Simulation summary

Task: estimate the r²SCAN result for Hf2CrCd (space group P4/mmm, no. 123).
Answer: volume 18.8 Å³ per atom